Formula; Space group; Case; Functional; Remark; Result
Lu2NiZn; Amm2, no. 38; -; r2SCAN+rVV10; -; heat of formation -0.38 eV atom⁻¹
AgTi4; I4/mmm, no. 139; -; PBEsol; -; cell volume per atom 16.6 Å³ per atom
Ag4CaSr5Zn2; C2/m, no. 12; -; PET-OMAD-S (machine-learned potential); -; "transverse wave speed c_T in a polycrystalline solid 1.825 km s⁻¹; elastic Debye temperature θ_D 200.2 K"
Ba2Sb2Sr; P-3m1, no. 164; -; PET-MAD-S 1.6 (machine-learned potential); -; heat of formation -1.27 eV atom⁻¹
CrRh4; I4/m, no. 87; ε_[100] = -0.5%, uniaxial; PBEsol; without LO-TO splitting; highest optical phonon frequency at Γ 236 cm^-1
AgN2Ti3; P6_3/mmc, no. 194; -; PBEsol; -; heat of formation -1.34 eV atom⁻¹
Cl2CuK; R-3m, no. 166; (0001) in-plane biaxial strain of +2%, no out-of-plane cell relaxation; PBEsol; -; static dielectric constant κ 3.7
Al2AsIn4Sb5; P3m1, no. 156; -2% (0001) biaxial strain; PBEsol; -; lowest Γ-point phonon frequency excluding acoustic modes (imaginary reported as negative) 23.36 cm^-1
BrCN; Pmmn, no. 59; pressure: 8 GPa; mTASK; -; calculated energy band gap 5.58 eV
AlFe2Si; P4/mmm, no. 123; -; GW (G0W0 from PBEsol); -; "density of states within about 0.2 eV of the Fermi energy 0.869 states/eV per atom; mean Fermi velocity ⟨v_F⟩ 2.908 10⁵ m/s"
GaPdPtTi; F-43m, no. 216; constrained to the TiPdNiGa lattice; HSE06; -; "density of states within about 0.2 eV of the Fermi energy 0.539 states/eV per atom; mean Fermi velocity ⟨v_F⟩ 4.348 10⁵ m/s"
BeS; P4/nmm; -; rev-vdW-DF2; -; "lowest Γ-point phonon frequency excluding acoustic modes (imaginary reported as negative) 240.5 cm^-1; average κ_L at 300 K 43.46 W m⁻¹ K⁻¹; 300 K lattice thermal conductivity (LTC) transverse to the c axis 63.66 W m⁻¹ K⁻¹; lattice thermal conductivity κ_L along c at 300 K 3.061 W m⁻¹ K⁻¹; directionally averaged lattice thermal conductivity at 300 K without isotope scattering 44.40 W m⁻¹ K⁻¹"